Calculated properties

| formula | space group | system | theory | remark | result |
|---|---|---|---|---|---|
| Zn6SSe5 | P3m1, no. 156 | - | DFT-PBEsol | - | electron effective mass m* 0.11 m_0 |
| FeMg3S8 | R-3 | - | WC | doubtful: the gap is so narrow that the bands may be inverted | hole effective mass m_h* harmonically averaged over directions 1.470 m_0 |
| WTa5C6 | Cmmm, no. 65 | -1.5% uniaxial strain along [001] | DFT-PBE | - | atomic volume 11.0 A^3/atom |
| GeTiO4 | P312 | -1% biaxial strain in the (0001) plane | DFT-PBEsol | doubtful | hole effective mass m_h* harmonically averaged over directions 2.505 m_0 |
| GeSi2O6 | C2, no. 5 | +1.6% uniaxial strain along [001], other dimensions held | DFT (LDA) | - | total energy per atom referenced to zero strain 1.172 meV per atom; longitudinal stress in uniaxial tension (+) or compression (−) 1.847 GPa |
| H4MgO2BrCl | Cm, no. 8 | - | DFT-PBE | - | ΔH_f -1.31 eV/atom |
| CdSn2ZnO4 | Imm2 | at 6 GPa | rev-vdW-DF2 | - | atomic volume 14.7 A^3/atom |
| wurtzite-derived zinc silicon nitride | - | -1% uniaxial strain along [001] | DFT (LDA) | - | electron effective mass m* 0.36 m_0 |
| Ge4SSe3 | Pmm2, no. 25 | at 1.5 GPa | rev-vdW-DF2 | - | atomic volume 21.6 A^3/atom |
| TiCa3CAs2 | P-6m2, no. 187 | - | SevenNet-l3i5 (machine-learned potential) | doubtful: it relaxed to a cell whose proportions differ from the given one's by over 8% | elastic stiffness constant C44 27.59 GPa |
| Sn8Ni2Ba3Li2 | C2/m, no. 12 | - | DFT-PBE | - | maximum local spin moment 0.000 μ_B |
| Ru2Co3Ni3 | P-4m2 | - | DFT (LDA) | doubtful: it includes the strain energy of another functional's geometry | ΔH_f 0.15 eV/atom |